DFT results

With r2SCAN meta-GGA, we obtain for the K2NaCo(CN)6 (001) surface (space group P21/c) (N termination above K and C) a surface energy of 0.29 J/m2.
With r2SCAN meta-GGA, we obtain for the YScO2S (100) surface (space group P4mm) (half a layer of ScOS termination above YO) a surface energy of 1.22 J/m2.
With r2SCAN meta-GGA, we obtain for the skutterudite rhodium triphosphide (100) surface (half a layer of P termination above P and Rh) a surface energy of 1.47 J/m2.
With r2SCAN+rVV10, we obtain for the Y2Ti2O5Te2 (001) surface (space group I4/mmm) (Te termination above Y) a surface energy of 0.18 J/m2.
With r2SCAN meta-GGA, we obtain for the HfCuGe (001) surface (space group Pnma) (Cu termination above Ge) a surface energy of 1.77 J/m2.
Calculations on the ScPdSi (001) surface (space group Pnma) (Sc termination above Si) with r2SCAN meta-GGA yield a surface energy of 1.88 J/m2.
Calculations on the (130) surface of BaGa2O4 (space group Cmc21) (ending in O (out of GaO) over Ga (out of GaO) and Ba) with r2SCAN meta-GGA yield a surface energy of 1.25 J/m2.
Calculations on the SrAu4Cd2 (211) surface (space group I4/mmm) (Au termination above Cd) with r2SCAN meta-GGA yield a surface energy of 0.78 J/m2.
With r2SCAN meta-GGA, we obtain for a (010)-oriented surface of natrolite (Na2Al2Si3O10·2H2O) (H termination above AlO) a surface energy of 0.79 J/m2.
Calculations on the BaCoOS (130) surface (space group Cmcm) (Co termination above Ba) with r2SCAN meta-GGA yield a surface energy of 0.56 J/m2.
Calculations on the IrIn3 (100) surface (space group P42/mnm) (half a layer of In termination above IrIn2) with r2SCAN meta-GGA yield a surface energy of 0.85 J/m2.
With r2SCAN meta-GGA, we obtain for the dicalcium ruthenate (100) surface (space group Pbca) (O termination above O and Ca2Ru) a surface energy of 1.20 J/m2.